DFT results

formula, space group, method, result
KBiO2, C2/c, r2SCAN, C46 1.8 GPa
Bi4Ag2Sr3, C2/m, r2SCAN+rVV10, unscreened plasma frequency 1.52 eV; RMS Fermi velocity 5.37 ×10⁵ m/s; resistivity–mean free path product (ρλ) 126 ×10⁻¹⁶ Ω m²; minimum unscreened plasma frequency 0.53 eV; largest intraband plasma frequency 2.28 eV; best-axis ρλ 59.7 ×10⁻¹⁶ Ω m²
YMgAu2, P4/mmm, r2SCAN, ε2 at 0.5 eV excluding the intraband (Drude) term 51; ε2 at 0.75 eV excluding the intraband (Drude) term 48; ε2 at 1 eV excluding the intraband (Drude) term 28; ε2 at 1.25 eV excluding the intraband (Drude) term 19; ε2 at 1.5 eV excluding the intraband (Drude) term 18; ε2 at 2 eV excluding the intraband (Drude) term 8.6
SrCoC2O6, P-1, r2SCAN+U, E_form -2.01 eV atom⁻¹
Sn4Pd6Ba, P-6m2, r2SCAN, Re(ε) at 633 nm -2.3; ε2 at 633 nm 12
InMgSr2, P4/mmm, r2SCAN, principal EFG component Vzz at the Sr site -2.33 ×10²¹ V/m²; EFG asymmetry parameter η at the Sr site 0.50; unsigned quadrupole coupling constant (QCC) of Sr 17.2 MHz; highest Sr NQR frequency 2.81 MHz; principal EFG component Vzz at the Mg site -0.73 ×10²¹ V/m²; EFG asymmetry parameter η at the Mg site 0.00
Ta2VRu3, Pmma, r2SCAN, resistivity–mean free path product along the worst axis 36.1 ×10⁻¹⁶ Ω m²; current spin polarization 1 %
Ag2Mg10La, Fmmm, r2SCAN, La-5d N(EF) per eV per La atom 1.68; La-4f N(EF) per eV per La atom 0.098; Ag-4d N(EF) per eV per Ag atom 0.037
RhTe5, Cmmm, r2SCAN+rVV10, L* (CIELAB colour) 87; a* -2; b* value 3; CIELAB chroma C* 3
MgNiGa2, Cmcm, r2SCAN, λ at the reflectance dip 480 nm; dip reflectivity R_dip 51 %
IrCa2Si, R3m, r2SCAN+rVV10, nearest-neighbour bond length d(Ir–Si) 2.35 Å; nearest-neighbour bond length d(Ca–Ir) 3.08 Å; nearest-neighbour bond length d(Ca–Si) 3.08 Å
CrSrNaH6, F-43m, r2SCAN, electron effective mass 1.80 m₀